DFT-PBEsol gives LaZnSi3 [I4mm] a shear modulus of 27 GPa and an elastic modulus of 74 GPa. In experiments on Cu2Se (phase not stated), the band gap is 1.23 eV. DFT-HSE06 gives copper(I) selenide (Cu<sub>2</sub>Se) [P2<sub>1</sub>/c] a calculated bandgap energy of 0.60 eV.